1. ZrSc₂N (Immm): r2SCAN meta-GGA (remark: elastically unstable) C11 194 GPa, C12 66.0 GPa, C13 28.3 GPa, C22 259 GPa, C23 70.4 GPa, C33 170 GPa
2. AgMg₂Sr₈ (C2/m): r2SCAN meta-GGA C11 23.5 GPa, C12 10.2 GPa, C13 12.4 GPa, C22 28.0 GPa, C23 10.4 GPa, C33 26.5 GPa